Calculated properties

| formula | space group | system | method | remark | phonon thermal conductivity κ_ph in the direction where it is highest, from the Boltzmann equation with r2SCAN+U at 300 K [W/(m·K)] | orientation-averaged κ_ph at 300 K with all elements monoisotopic (Boltzmann transport, r2SCAN with a Hubbard U correction) [W/(m·K)] | BTE-calculated LTC along the a axis at 300 K using r2SCAN+U [W/(m·K)] | κ_lat,b (300 K, BTE, r²SCAN+U) [W/(m·K)] | r²SCAN+U Boltzmann transport lattice thermal conductivity κ_lat along [001] at 300 K [W/(m·K)] |
|---|---|---|---|---|---|---|---|---|---|
| double perovskite Ba2NiMoO6 | Fm-3m | temperature: 300, grain: 50 | r2SCAN+U | without scattering by spins | 6.58 | 6.68 | 6.58 | 6.58 | 6.58 |